compound & space group & system & functional & remark & result \\
\hline
ScMg7 & P-43m & interstitial H & DFT (r2SCAN) & - & single-atom hydrogen binding energy in the host 1.08 eV; lattice volume expansion due to a single hydrogen interstitial 1.0 Å3; difference in total cell magnetic moment (with minus without one interstitial H atom) 0.00 μB \\
KNbTe$_{2}$ & P6$_{3}$/mmc, no. 194 & - & r2SCAN+rVV10 & - & volume per atom 27.9 Å^3/atom \\
CaY2Co & Pnma & - & DFT (r2SCAN) & - & heat of formation 0.09 eV atom⁻¹ \\
Mg$_{13}$GaTe$_{7}$Se$_{7}$ & R3, no. 146 & - & HSEsol & - & heat of formation -1.10 eV atom⁻¹ \\
Mn$_{3}$Ir & P6$_{3}$/mmc, no. 194 & (20$\bar{2}$1)-oriented surface & DFT (r2SCAN) & - & surface formation energy 1.95 J m⁻² \\
MgAs$_{2}$O$_{6}$ & P$\bar{3}$1m, no. 162 & (11$\bar{2}$2)-oriented surface & r2SCAN+rVV10 & - & surface formation energy 1.35 J m⁻² \\
Cu$_{4}$NiPt$_{4}$IrTe$_{11}$I$_{4}$ & C2/m, no. 12 & - & r2SCAN+rVV10 & - & density 8.09 g/cm^3; E$_{compound}$ − E$_{competing}$ phases 81 meV/atom; cohesive energy per atom 3.73 eV atom⁻¹; density of states at the Fermi energy 0.20 per eV per atom \\
Na$_{3}$Sr$_{2}$TaO$_{6}$ & C2/m, no. 12 & (1 3 1)-oriented surface & DFT (r2SCAN) & - & surface formation energy 0.63 J m⁻² \\
InBrF$_{2}$ & P4$_{2}$/mnm, no. 136 & - & G0W0@r2SCAN & - & computed G₀W₀ gap 4.44 eV \\
Ho6Ni13Ga3 & R-3m & - & DFT (r2SCAN) & - & heat of formation -0.52 eV atom⁻¹ \\
PbZn$_{2}$O$_{4}$ & Cmmm, no. 65 & element: O & DFT (r2SCAN) & - & E$_{f}$(V_O) at the surface 2.15 eV \\
ScBr$_{2}$ & P6$_{3}$/mmc, no. 194 & - & r2SCAN+D4 & the magnetic order is undecided & net magnetization 0.00 Bohr magnetons per atom \\
Ba$_{8}$Bi$_{4}$Rh$_{3}$IrO$_{20}$ & P1, no. 1 & - & hybrid DFT (HSE06) & - & computed direct band gap 1.24 eV; computed band gap with SOC 0.83 eV \\
Zn$_{2}$Ti$_{5}$N$_{4}$ & P$\bar{3}$m1, no. 164 & - & DFT (r2SCAN) & - & heat of formation -1.49 eV atom⁻¹ \\
Ac$_{2}$MgTiO$_{6}$ & R$\bar{3}$, no. 148 & - & DFT (r2SCAN) & - & volume per atom 12.7 Å^3/atom \\
YRh$_{2}$ & P6$_{3}$/mmc, no. 194 & (10$\bar{1}$0)-oriented surface & DFT (r2SCAN) & - & surface formation energy 1.93 J m⁻² \\
Li$_{2}$CdSnTe$_{4}$ & Pmn2$_{1}$, no. 31 & - & r2SCAN+rVV10 & - & heat of formation -0.64 eV atom⁻¹ \\
cubic ZnPt₃MgB & P2₁3 & - & DFT (r2SCAN) & - & volume per atom 13.7 Å^3/atom \\
AcO & P$\bar{3}$m1, no. 164 & - & r2SCAN+rVV10 & - & rigidity modulus 23 GPa; Young's modulus (Y) 59 GPa \\
CsSc18C9 & P-31m & - & DFT (r2SCAN) & - & volume per atom 22.2 Å^3/atom \\
Mg$_{2}$ZrV$_{2}$O$_{6}$ & Pnma, no. 62 & - & r2SCAN+U & - & computed band gap 2.56 eV \\
CeHf7O16 & P-1 & - & hybrid DFT (HSE06) & - & computed band gap 3.83 eV \\
Hf$_{32}$O$_{15}$N$_{32}$ & P1, no. 1 & - & DFT (r2SCAN) & - & net magnetization 0.00 Bohr magnetons per atom \\
Mg$_{11}$ZnP$_{4}$N$_{4}$ & P1, no. 1 & - & hybrid DFT (HSE06) & - & computed band gap 2.23 eV \\
CaCu$_{5}$V$_{2}$O$_{12}$ & Pn$\bar{3}$, no. 201 & double counting: following, kelvin: 1000 & r2SCAN+DMFT at 1000 K, paramagnetic & - & paramagnetic DMFT band gap 0.0 eV; maximum persistent local moment μ$_{loc}$ (one Cartesian component, paramagnetic DMFT) 0.77 μB \\
Ti$_{9}$GeS$_{16}$ & C2/m, no. 12 & - & DFT (r2SCAN) & - & volume per atom 19.2 Å^3/atom \\
Ti$_{2}$TaW$_{2}$C$_{5}$ & P6$_{3}$/mmc, no. 194 & - & DFT (r2SCAN) & - & volume per atom 10.4 Å^3/atom \\
Hf4Zr8C8S5 & R3m & - & r2SCAN, from the Fermi surface & - & average plasma frequency 2.08 eV \\
Sr$_{4}$InAs$_{3}$Te & Pbam, no. 55 & - & r2SCAN+rVV10 & - & heat of formation -1.34 eV atom⁻¹ \\
L10 PtHg & - & - & DFT (r2SCAN) & - & net magnetization 0.00 Bohr magnetons per atom \\
KLaSe$_{2}$ & R$\bar{3}$m, no. 166 & - & r2SCAN+rVV10 & - & net magnetization 0.00 Bohr magnetons per atom \\
Y$_{4}$TaN$_{5}$ & I4, no. 79 & - & r2SCAN+rVV10 & - & heat of formation -1.85 eV atom⁻¹ \\